Calculations on Sn2Si3 (Imm2) with HSE06 yield a formation energy of 0.16 eV atom⁻¹.